Calculated properties

Task: estimate the r2SCAN ΔSCF on r2SCAN+rVV10 geometries result for an N atom (bonded to N and C) of intact adsorbed benzotriazole on OH-terminated anatase TiO2(001) (4.7 terminal OH nm⁻²) (surface concentration Γ = 0.78 nm⁻²) (remark: its lab check passed, but had no case like this; the real surface's full reconstruction is left out).
Answer: core-level N 1s binding energy (from the vacuum level of the adsorbate-free surface, calibrated to one measured line) 405.30 eV

Task: estimate the r2SCAN ΔSCF on r2SCAN+rVV10 geometries result for an N atom (bonded to 2 C and Si, and to Si of the surface) of intact adsorbed SiH3(NEt2) on bare NiSi(010), in the setting Pnma, whose b is the shortest axis (coverage 0.89 per nm²) (remark: its lab check passed, but had no case like this; the thin slab distorts; the surface is metastable, as it has a lower form).
Answer: core-level N 1s binding energy (from the Fermi level, calibrated to one measured line) 399.85 eV